Calculated properties

Formula & Space group & System & Functional & Result \\
\hline
CsInSnTe4 & C2, monoclinic & element: In & PET-OMAD, harmonic (on a structure that the potential relaxed and DFT didn't) & minimum optical mode frequency at Γ from a machine-learning force field (MLFF, imaginary modes negative) 16 1/cm; highest Γ-point phonon frequency without LO-TO splitting (machine-learning potential) 202 1/cm; minimum phonon frequency over cell-doubling q-points with a machine-learned interatomic potential (negative values denote imaginary frequencies) -9 1/cm; imaginary soft-mode frequency from an ML potential (most negative value, 0 if none) -9 1/cm; maximum phonon frequency (machine-learning potential) 204 1/cm \\
Pt2Cu2Zn & I4/mmm & - & a learned potential, harmonic, on a structure that the potential relaxed and DFT didn't & minimum optical mode frequency at Γ from a machine-learning force field (MLFF, imaginary modes negative) 85 1/cm; highest Γ-point phonon frequency without LO-TO splitting (machine-learning potential) 235 1/cm; minimum phonon frequency over cell-doubling q-points with a machine-learned interatomic potential (negative values denote imaginary frequencies) 41 1/cm; imaginary soft-mode frequency from an ML potential (most negative value, 0 if none) 0 1/cm; maximum phonon frequency (machine-learning potential) 244 1/cm; MLIP-predicted mean phonon wavenumber 153 1/cm \\
LiRh6B4 & P-6m2 & - & a learned potential, harmonic, on a structure that the potential relaxed and DFT didn't & minimum optical mode frequency at Γ from a machine-learning force field (MLFF, imaginary modes negative) 76 1/cm; highest Γ-point phonon frequency without LO-TO splitting (machine-learning potential) 537 1/cm; minimum phonon frequency over cell-doubling q-points with a machine-learned interatomic potential (negative values denote imaginary frequencies) 36 1/cm; imaginary soft-mode frequency from an ML potential (most negative value, 0 if none) 0 1/cm; maximum phonon frequency (machine-learning potential) 537 1/cm; MLIP-predicted mean phonon wavenumber 279 1/cm \\
GeOs2Se2S & P21, monoclinic & element: Ge & a learned potential, harmonic, on a structure that the potential relaxed and DFT didn't & minimum optical mode frequency at Γ from a machine-learning force field (MLFF, imaginary modes negative) 111 1/cm; highest Γ-point phonon frequency without LO-TO splitting (machine-learning potential) 358 1/cm; minimum phonon frequency over cell-doubling q-points with a machine-learned interatomic potential (negative values denote imaginary frequencies) 74 1/cm; imaginary soft-mode frequency from an ML potential (most negative value, 0 if none) 0 1/cm; maximum phonon frequency (machine-learning potential) 360 1/cm; MLIP-predicted mean phonon wavenumber 221 1/cm \\
K6BaP8O20 & P-1, triclinic & - & a learned potential, harmonic, on a structure that the potential relaxed and DFT didn't & minimum optical mode frequency at Γ from a machine-learning force field (MLFF, imaginary modes negative) 39 1/cm; highest Γ-point phonon frequency without LO-TO splitting (machine-learning potential) 1337 1/cm; minimum phonon frequency over cell-doubling q-points with a machine-learned interatomic potential (negative values denote imaginary frequencies) -23 1/cm; imaginary soft-mode frequency from an ML potential (most negative value, 0 if none) -23 1/cm; maximum phonon frequency (machine-learning potential) 1340 1/cm \\
Ag4TeS7 & R3, rhombohedral & - & a learned potential, harmonic, on a structure that the potential relaxed and DFT didn't & minimum optical mode frequency at Γ from a machine-learning force field (MLFF, imaginary modes negative) 54 1/cm; highest Γ-point phonon frequency without LO-TO splitting (machine-learning potential) 537 1/cm; minimum phonon frequency over cell-doubling q-points with a machine-learned interatomic potential (negative values denote imaginary frequencies) 8 1/cm; imaginary soft-mode frequency from an ML potential (most negative value, 0 if none) 0 1/cm; maximum phonon frequency (machine-learning potential) 537 1/cm; MLIP-predicted mean phonon wavenumber 173 1/cm \\
Zr2Cu & I4/mcm & - & PET-MAD, harmonic (on a structure that the potential relaxed and DFT didn't) & minimum optical mode frequency at Γ from a machine-learning force field (MLFF, imaginary modes negative) 107 1/cm; highest Γ-point phonon frequency without LO-TO splitting (machine-learning potential) 206 1/cm; minimum phonon frequency over cell-doubling q-points with a machine-learned interatomic potential (negative values denote imaginary frequencies) 62 1/cm; imaginary soft-mode frequency from an ML potential (most negative value, 0 if none) 0 1/cm; maximum phonon frequency (machine-learning potential) 206 1/cm; MLIP-predicted mean phonon wavenumber 132 1/cm \\
LaMg2Pt2 & I4/mmm, tetragonal & element: La & PET-MAD, harmonic (on a structure that the potential relaxed and DFT didn't) & minimum optical mode frequency at Γ from a machine-learning force field (MLFF, imaginary modes negative) 74 1/cm; highest Γ-point phonon frequency without LO-TO splitting (machine-learning potential) 331 1/cm; minimum phonon frequency over cell-doubling q-points with a machine-learned interatomic potential (negative values denote imaginary frequencies) 30 1/cm; imaginary soft-mode frequency from an ML potential (most negative value, 0 if none) 0 1/cm; maximum phonon frequency (machine-learning potential) 347 1/cm; MLIP-predicted mean phonon wavenumber 150 1/cm \\
Sc3Mg3RhPd2 & P-62m, hexagonal & - & a learned potential, harmonic, on a structure that the potential relaxed and DFT didn't & minimum optical mode frequency at Γ from a machine-learning force field (MLFF, imaginary modes negative) 88 1/cm; highest Γ-point phonon frequency without LO-TO splitting (machine-learning potential) 329 1/cm; minimum phonon frequency over cell-doubling q-points with a machine-learned interatomic potential (negative values denote imaginary frequencies) 25 1/cm; imaginary soft-mode frequency from an ML potential (most negative value, 0 if none) 0 1/cm; maximum phonon frequency (machine-learning potential) 329 1/cm; MLIP-predicted mean phonon wavenumber 171 1/cm \\
LaTc2Ga2C & P4/mmm, tetragonal & at: A & a learned potential, harmonic, on a structure that the potential relaxed and DFT didn't & minimum optical mode frequency at Γ from a machine-learning force field (MLFF, imaginary modes negative) 127 1/cm; highest Γ-point phonon frequency without LO-TO splitting (machine-learning potential) 498 1/cm; minimum phonon frequency over cell-doubling q-points with a machine-learned interatomic potential (negative values denote imaginary frequencies) -99 1/cm; imaginary soft-mode frequency from an ML potential (most negative value, 0 if none) -99 1/cm; maximum phonon frequency (machine-learning potential) 704 1/cm; frequency of the softest phonon mode at A with a machine-learning interatomic potential (negative when imaginary) -99 1/cm \\
HfNiH3 & Cmcm, orthorhombic & element: H & PET-MAD, harmonic (on a structure that the potential relaxed and DFT didn't) & minimum optical mode frequency at Γ from a machine-learning force field (MLFF, imaginary modes negative) 85 1/cm; highest Γ-point phonon frequency without LO-TO splitting (machine-learning potential) 1333 1/cm; minimum phonon frequency over cell-doubling q-points with a machine-learned interatomic potential (negative values denote imaginary frequencies) 55 1/cm; imaginary soft-mode frequency from an ML potential (most negative value, 0 if none) 0 1/cm; maximum phonon frequency (machine-learning potential) 1341 1/cm; MLIP-predicted mean phonon wavenumber 660 1/cm \\
Ta3NTe3 & P63/m, hexagonal & element: Te & a learned potential, harmonic, on a structure that the potential relaxed and DFT didn't & minimum optical mode frequency at Γ from a machine-learning force field (MLFF, imaginary modes negative) 58 1/cm; highest Γ-point phonon frequency without LO-TO splitting (machine-learning potential) 384 1/cm; minimum phonon frequency over cell-doubling q-points with a machine-learned interatomic potential (negative values denote imaginary frequencies) 32 1/cm; imaginary soft-mode frequency from an ML potential (most negative value, 0 if none) 0 1/cm; maximum phonon frequency (machine-learning potential) 384 1/cm; MLIP-predicted mean phonon wavenumber 164 1/cm \\
KPt2Te2 & I4/mmm, tetragonal & element: Te & a learned potential, harmonic, on a structure that the potential relaxed and DFT didn't & minimum optical mode frequency at Γ from a machine-learning force field (MLFF, imaginary modes negative) -48 1/cm; highest Γ-point phonon frequency without LO-TO splitting (machine-learning potential) 155 1/cm; minimum phonon frequency over cell-doubling q-points with a machine-learned interatomic potential (negative values denote imaginary frequencies) -47 1/cm; imaginary soft-mode frequency from an ML potential (most negative value, 0 if none) -57 1/cm; maximum phonon frequency (machine-learning potential) 156 1/cm \\
CaZnB2 & R3m, rhombohedral & - & PET-MAD, harmonic (on a structure that the potential relaxed and DFT didn't) & minimum optical mode frequency at Γ from a machine-learning force field (MLFF, imaginary modes negative) 127 1/cm; highest Γ-point phonon frequency without LO-TO splitting (machine-learning potential) 630 1/cm; minimum phonon frequency over cell-doubling q-points with a machine-learned interatomic potential (negative values denote imaginary frequencies) 32 1/cm; maximum phonon frequency (machine-learning potential) 693 1/cm \\
NaAuF4 & P4/mbm & element: Na & a learned potential, harmonic, on a structure that the potential relaxed and DFT didn't & minimum optical mode frequency at Γ from a machine-learning force field (MLFF, imaginary modes negative) 48 1/cm; highest Γ-point phonon frequency without LO-TO splitting (machine-learning potential) 615 1/cm; minimum phonon frequency over cell-doubling q-points with a machine-learned interatomic potential (negative values denote imaginary frequencies) 27 1/cm; imaginary soft-mode frequency from an ML potential (most negative value, 0 if none) 0 1/cm; maximum phonon frequency (machine-learning potential) 656 1/cm; MLIP-predicted mean phonon wavenumber 263 1/cm \\
Ca3In & Fm-3m, cubic & - & a learned potential, harmonic, on a structure that the potential relaxed and DFT didn't & minimum optical mode frequency at Γ from a machine-learning force field (MLFF, imaginary modes negative) 83 1/cm; highest Γ-point phonon frequency without LO-TO splitting (machine-learning potential) 191 1/cm; minimum phonon frequency over cell-doubling q-points with a machine-learned interatomic potential (negative values denote imaginary frequencies) -18 1/cm; imaginary soft-mode frequency from an ML potential (most negative value, 0 if none) -18 1/cm; maximum phonon frequency (machine-learning potential) 213 1/cm \\
LiH3SO5 & P1, triclinic & - & a learned potential, harmonic, on a structure that the potential relaxed and DFT didn't & minimum optical mode frequency at Γ from a machine-learning force field (MLFF, imaginary modes negative) 91 1/cm; highest Γ-point phonon frequency without LO-TO splitting (machine-learning potential) 3078 1/cm; minimum phonon frequency over cell-doubling q-points with a machine-learned interatomic potential (negative values denote imaginary frequencies) 48 1/cm; imaginary soft-mode frequency from an ML potential (most negative value, 0 if none) 0 1/cm; maximum phonon frequency (machine-learning potential) 3123 1/cm; MLIP-predicted mean phonon wavenumber 866 1/cm \\
GeSb2O5 & C2/c, monoclinic & - & a learned potential, harmonic, on a structure that the potential relaxed and DFT didn't & minimum optical mode frequency at Γ from a machine-learning force field (MLFF, imaginary modes negative) 26 1/cm; highest Γ-point phonon frequency without LO-TO splitting (machine-learning potential) 905 1/cm; minimum phonon frequency over cell-doubling q-points with a machine-learned interatomic potential (negative values denote imaginary frequencies) 16 1/cm; maximum phonon frequency (machine-learning potential) 910 1/cm \\
CaPt2ZnH & P4/mmm, tetragonal & - & PET-OMAD, harmonic, on a structure that the potential relaxed and DFT didn't & minimum optical mode frequency at Γ from a machine-learning force field (MLFF, imaginary modes negative) 83 1/cm; highest Γ-point phonon frequency without LO-TO splitting (machine-learning potential) 985 1/cm; minimum phonon frequency over cell-doubling q-points with a machine-learned interatomic potential (negative values denote imaginary frequencies) 9 1/cm; imaginary soft-mode frequency from an ML potential (most negative value, 0 if none) -22 1/cm; maximum phonon frequency (machine-learning potential) 1126 1/cm \\
cesium calcium fluoride & P63/mmc, hexagonal & - & a learned potential, harmonic, on a structure that the potential relaxed and DFT didn't & minimum optical mode frequency at Γ from a machine-learning force field (MLFF, imaginary modes negative) -38 1/cm; highest Γ-point phonon frequency without LO-TO splitting (machine-learning potential) 464 1/cm; minimum phonon frequency over cell-doubling q-points with a machine-learned interatomic potential (negative values denote imaginary frequencies) -40 1/cm; imaginary soft-mode frequency from an ML potential (most negative value, 0 if none) -40 1/cm; maximum phonon frequency (machine-learning potential) 464 1/cm \\
Cs3CuTiS4 & P2/c, monoclinic & - & a learned potential, harmonic, on a structure that the potential relaxed and DFT didn't & minimum optical mode frequency at Γ from a machine-learning force field (MLFF, imaginary modes negative) 20 1/cm; highest Γ-point phonon frequency without LO-TO splitting (machine-learning potential) 450 1/cm; minimum phonon frequency over cell-doubling q-points with a machine-learned interatomic potential (negative values denote imaginary frequencies) 13 1/cm; imaginary soft-mode frequency from an ML potential (most negative value, 0 if none) 0 1/cm; maximum phonon frequency (machine-learning potential) 467 1/cm; MLIP-predicted mean phonon wavenumber 162 1/cm \\
NaBiS2 & R-3m & - & a learned potential, harmonic, on a structure that the potential relaxed and DFT didn't & minimum optical mode frequency at Γ from a machine-learning force field (MLFF, imaginary modes negative) 58 1/cm; highest Γ-point phonon frequency without LO-TO splitting (machine-learning potential) 257 1/cm; minimum phonon frequency over cell-doubling q-points with a machine-learned interatomic potential (negative values denote imaginary frequencies) 29 1/cm; imaginary soft-mode frequency from an ML potential (most negative value, 0 if none) 0 1/cm; maximum phonon frequency (machine-learning potential) 281 1/cm; MLIP-predicted mean phonon wavenumber 148 1/cm \\
Ba2PbBrCl5 & Cm, monoclinic & - & a learned potential, harmonic, on a structure that the potential relaxed and DFT didn't & minimum optical mode frequency at Γ from a machine-learning force field (MLFF, imaginary modes negative) 25 1/cm; highest Γ-point phonon frequency without LO-TO splitting (machine-learning potential) 203 1/cm; minimum phonon frequency over cell-doubling q-points with a machine-learned interatomic potential (negative values denote imaginary frequencies) 18 1/cm; imaginary soft-mode frequency from an ML potential (most negative value, 0 if none) 0 1/cm; maximum phonon frequency (machine-learning potential) 218 1/cm; MLIP-predicted mean phonon wavenumber 116 1/cm \\
SrInSn3 & I4mm, tetragonal & - & a learned potential, harmonic, on a structure that the potential relaxed and DFT didn't & minimum optical mode frequency at Γ from a machine-learning force field (MLFF, imaginary modes negative) 35 1/cm; highest Γ-point phonon frequency without LO-TO splitting (machine-learning potential) 132 1/cm; minimum phonon frequency over cell-doubling q-points with a machine-learned interatomic potential (negative values denote imaginary frequencies) -29 1/cm; imaginary soft-mode frequency from an ML potential (most negative value, 0 if none) -31 1/cm; maximum phonon frequency (machine-learning potential) 145 1/cm \\
Rb3ZrF7 & P4/mbm, tetragonal & element: Rb & a learned potential, harmonic, on a structure that the potential relaxed and DFT didn't & minimum optical mode frequency at Γ from a machine-learning force field (MLFF, imaginary modes negative) -44 1/cm; highest Γ-point phonon frequency without LO-TO splitting (machine-learning potential) 608 1/cm; minimum phonon frequency over cell-doubling q-points with a machine-learned interatomic potential (negative values denote imaginary frequencies) -51 1/cm; imaginary soft-mode frequency from an ML potential (most negative value, 0 if none) -51 1/cm; maximum phonon frequency (machine-learning potential) 609 1/cm \\
WGeSi & P4/nmm, tetragonal & element: Ge & a learned potential, harmonic, on a structure that the potential relaxed and DFT didn't & minimum optical mode frequency at Γ from a machine-learning force field (MLFF, imaginary modes negative) 124 1/cm; highest Γ-point phonon frequency without LO-TO splitting (machine-learning potential) 408 1/cm; minimum phonon frequency over cell-doubling q-points with a machine-learned interatomic potential (negative values denote imaginary frequencies) 77 1/cm; imaginary soft-mode frequency from an ML potential (most negative value, 0 if none) 0 1/cm; maximum phonon frequency (machine-learning potential) 409 1/cm; MLIP-predicted mean phonon wavenumber 223 1/cm \\
LuAgTe2 & P-421m, tetragonal & - & a learned potential, harmonic, on a structure that the potential relaxed and DFT didn't & minimum optical mode frequency at Γ from a machine-learning force field (MLFF, imaginary modes negative) 38 1/cm; highest Γ-point phonon frequency without LO-TO splitting (machine-learning potential) 154 1/cm; minimum phonon frequency over cell-doubling q-points with a machine-learned interatomic potential (negative values denote imaginary frequencies) 35 1/cm; imaginary soft-mode frequency from an ML potential (most negative value, 0 if none) 0 1/cm; maximum phonon frequency (machine-learning potential) 167 1/cm; MLIP-predicted mean phonon wavenumber 96 1/cm \\
CaTaO4H & Cmc21 & - & a learned potential, harmonic, on a structure that the potential relaxed and DFT didn't & minimum optical mode frequency at Γ from a machine-learning force field (MLFF, imaginary modes negative) 77 1/cm; highest Γ-point phonon frequency without LO-TO splitting (machine-learning potential) 3803 1/cm; minimum phonon frequency over cell-doubling q-points with a machine-learned interatomic potential (negative values denote imaginary frequencies) -118 1/cm; imaginary soft-mode frequency from an ML potential (most negative value, 0 if none) -119 1/cm; maximum phonon frequency (machine-learning potential) 3812 1/cm \\
CaAlBO4 & I-4 & - & a learned potential, harmonic, on a structure that the potential relaxed and DFT didn't & minimum optical mode frequency at Γ from a machine-learning force field (MLFF, imaginary modes negative) 156 1/cm; highest Γ-point phonon frequency without LO-TO splitting (machine-learning potential) 950 1/cm; minimum phonon frequency over cell-doubling q-points with a machine-learned interatomic potential (negative values denote imaginary frequencies) -69 1/cm; imaginary soft-mode frequency from an ML potential (most negative value, 0 if none) -69 1/cm; maximum phonon frequency (machine-learning potential) 1133 1/cm \\
Mo2Tc3Au3Zn4 & P4/mmm, tetragonal & - & a learned potential, harmonic, on a structure that the potential relaxed and DFT didn't & minimum optical mode frequency at Γ from a machine-learning force field (MLFF, imaginary modes negative) 43 1/cm; highest Γ-point phonon frequency without LO-TO splitting (machine-learning potential) 260 1/cm; minimum phonon frequency over cell-doubling q-points with a machine-learned interatomic potential (negative values denote imaginary frequencies) 10 1/cm; imaginary soft-mode frequency from an ML potential (most negative value, 0 if none) 0 1/cm; maximum phonon frequency (machine-learning potential) 280 1/cm; MLIP-predicted mean phonon wavenumber 146 1/cm \\
TiSnTe & P4/nmm, tetragonal & - & a learned potential, harmonic, on a structure that the potential relaxed and DFT didn't & minimum optical mode frequency at Γ from a machine-learning force field (MLFF, imaginary modes negative) 72 1/cm; highest Γ-point phonon frequency without LO-TO splitting (machine-learning potential) 262 1/cm; minimum phonon frequency over cell-doubling q-points with a machine-learned interatomic potential (negative values denote imaginary frequencies) 46 1/cm; imaginary soft-mode frequency from an ML potential (most negative value, 0 if none) 0 1/cm; maximum phonon frequency (machine-learning potential) 262 1/cm; MLIP-predicted mean phonon wavenumber 145 1/cm \\
ZrVO3(PO4) & R-3 & - & a learned potential, harmonic, on a structure that the potential relaxed and DFT didn't & minimum optical mode frequency at Γ from a machine-learning force field (MLFF, imaginary modes negative) 1 1/cm; highest Γ-point phonon frequency without LO-TO splitting (machine-learning potential) 1237 1/cm; maximum phonon frequency (machine-learning potential) 1237 1/cm \\